According to WC, Ta2MoZn (space group P4/mmm) has a density of states within about 0.2 eV of the Fermi level of 0.401 states/eV per atom.